DFT results

rSCAN run on WMo2S4TeSe, sheet finished: theoretical band gap = 1.79 eV
r²SCAN run on monoclinic TaWAs₄ (No. 8), neutral arsenic-on-tungsten antisite (As_W), relative to the pure elements, supercell of 36 atoms (remark: doubtful: it includes the strain energy of another functional's geometry) finished: formation energy = 1.77 eV
GGA-PBE run on monoclinic BaNi₂As₂ (No. 12) finished: shortest distance between two atoms = 2.354 Å
GGA-PBE run on TaNbRu6 (C2/m) finished: density of states within about 0.4 eV of the Fermi level = 1.038 states/eV per atom
HSE run on orthorhombic Mg₂ZnO₃(010) surface (No. 71), t_film = 8.6 Å finished: theoretical smallest direct gap = 3.937 eV
PET-OMat-S (machine-learned potential) run on trigonal tellurium(0001) surface (No. 152), t_film = 8.0 Å finished: surface energy = 0.43 J/m2
GGA-PBEsol run on Si3Ge2Sn (Imm2), neutral Ge vacancy (next to 4 Si), 30-atom cell finished: mean outward shift of the defect site's first shell of neighbours = -0.647 Å, largest shift of a host atom = 2.410 Å
GGA-PBE run on hexagonal NbWTe₄ (No. 187), neutral tellurium vacancy (V_Te) (next to 3 Nb), relative to the pure elements, supercell of 24 atoms (remark: doubtful: it includes the strain energy of another functional's geometry) finished: formation energy = 1.75 eV
GGA-PBEsol run on cubic TaB (tantalum monoboride) (No. 225), neutral boron vacancy (V_B), 32 atoms per supercell finished: density of states within about 0.4 eV of the Fermi level = 0.239 states/eV per atom
r²SCAN run on orthorhombic Na₂SeO₄ (disodium selenate) (No. 70), neutral selenium self-interstitial (Seᵢ), relative to the pure elements, supercell of 28 atoms (remark: doubtful: it includes the strain energy of another functional's geometry) finished: formation energy = 2.49 eV
PBE+D3(BJ) run on trigonal Ge₂P₂Te (No. 164) finished: formation energy = 0.10 eV/atom
DFT-LDA run on rhombohedral AgInTe₂ (silver indium ditelluride) (No. 160), (112̄0) facet, t_film = 4.7 Å finished: ionization energy = 5.53 eV